Calculated properties

Formula	Space group	Case	Theory	Remark	Result
bare (-111)-oriented monoclinic HfO2 surface	-	one impact of a neutral 25 eV Ar atom, incident 55° off normal, on a line 1.80 Å from Hf 1.2 Å below the top and 1.58 Å from O 0.4 Å below the top, slab at 0 K, at peak force on the projectile	r2SCAN	not checked against measurements; one trajectory, not a mean	potential energy referenced to the undisturbed surface and a distant projectile 9.66 eV
AlN	-	H_i-Ga_Al associate, charge 0, spin 1/2, about Cs symmetry, nucleus: Al with 4 N at 1.88 to 1.90 Å, 3.97 Å from the atom with the most spin, mean of 2 alike	PBEsol on HSE06 geometries	this charge is never the stable one; the isotropic part lacks core polarization	isotropic ²⁷Al HFCC 27.2 MHz; b(²⁷Al) = (A∥ − A_iso)/2 2.74 MHz
thermal ALD sequence ScCl3 → Si2Cl6 → H2 for ScSi on ScSi(010) with mixed Sc/Si termination, axes c < a < b	-	doses: 10 Pa for 2 s then 100 Pa for 10 s then 100 Pa for 10 s, with 5 s purges	a mean-field microkinetic model on RPBE//rev-vdW-DF2 (worse than guessing on published processes)	this model missed its lab check; the model has no silicide that is richer in Si; some by-products' volatility is assumed; saturation is unsure, as dense layers rebuild the surface; no growth of ScSi; that may be false, as this functional puts deposition too far uphill	net per-cycle Sc growth at 100 °C 0.00 atoms/nm²; net per-cycle Sc growth at 200 °C 0.00 atoms/nm²; net per-cycle Sc growth at 300 °C 0.00 atoms/nm²; net per-cycle Sc growth at 400 °C 0.00 atoms/nm²
(100)-oriented ZrBaO3 surface	#221	cubic perovskite structure, 16.8 Å slab, relaxed in the 1×1 cell, cut between atomic planes 2.10 Å apart, with Zr and O outermost on one side and Ba and O on the other, on the side cut with Zr and O outermost, for the outermost O atom	r2SCAN	may depend on the slab's thickness	vertical shift from the bulk lattice site (positive towards the vacuum) -0.08 Å; displacement parallel to the surface from the ideal bulk site 0.00 Å; Bader effective charge Q -1.38 e; shortest oxygen-zirconium distance 2.103 Å
conversion of adsorbed Hf(NH2)Br3 to adsorbed Hf(HBr)(NH)Br2 on the Hf/N-terminated HfN(100) surface	-	-	optB88-vdW//rev-vdW-DF2	this method puts whole depositions too far uphill	reaction energy with each species adsorbed separately 2.82 eV
aqueous-phase reaction of HF2⁻ with Ge(GeH3)(OH)2-GeH3 (Ge cluster model) that breaks the Ge-Ge bond	-	6 additional explicit water molecules, 1 M etchant, associative mechanism	LC-ωPBE-D3(BJ)/SMD//B3LYP-D4	this method missed its lab check; ωB97M-V's barriers for Ge and SiGe are far above those from measured etch rates	Gibbs free energy barrier at 25 °C (largest rise from the reactants or any preceding minimum) 137.5 kJ/mol; log10 of the pseudo-first-order Eyring rate constant per bond in s⁻¹ at 25 °C and 1 mol/L etchant -11.3
Ge(111) with a single hydrogen atom chemisorbed on each first-layer germanium atom	-	etch step (*Ge)SiHF2 → *GeF + SiHF(g) (SiHF leaving), A_cell = 1.25 nm²	RPBE//r2SCAN+rVV10	r2SCAN+rVV10 missed its lab check on barriers; the products lie above the transition state; the saddle covers only part of the step; the saddle may be that of another motion	energy barrier 2.70 eV; overall energy barrier (largest increase from any state to a subsequent one, including desorption) 2.92 eV
GaAs	-	Zn_Ga-N_As associate, lowest formation energy configuration for each q	HSE06	-	minimum principal component of the elastic dipole tensor, charge state -1, Fermi level at the valence band maximum (positive for expansion) -14.1 eV; intermediate principal value of the elastic dipole tensor (positive = expansive) for charge state -1, Fermi level at the VBM -14.1 eV; highest principal component of the elastic dipole tensor, P_max (charge state -1, Fermi level at the valence band maximum, positive for expansion of the host) -12.6 eV